Al1 V2 (Cmcm), biaxially strained by +3% in the (010) plane, cell otherwise fixed
functional: HISS
density of states within about 0.2 eV of the Fermi energy: 0.532 states/eV per atom
strain energy per atom: 28.64 meV atom⁻¹
mean in-plane stress (negative in compression): 10.38 GPa

CsCl-type CoSi, uniaxial strain ∥ [001]: +0.5%
functional: LDA
density of states within about 0.2 eV of the Fermi energy: 0.883 states/eV per atom
⟨vF⟩: 2.621 10⁵ m/s
spin polarisation of the electronic states near the Fermi level: -52.08 %
maximum atom-resolved spin moment: 0.462 Bohr magnetons
strain energy per atom: -0.132 meV atom⁻¹
tension-positive uniaxial stress: -0.427 GPa